Simulation summary

Mo at the (10-13)[1-210] symmetric tilt grain boundary in hcp Ru, one solute atom per 0.67 nm² by RPBE (remark: the same calculation in r2SCAN missed its lab check) → segregation energy from a substitutional site in bulk Ru (negative if bound) (most stable site) -0.23 eV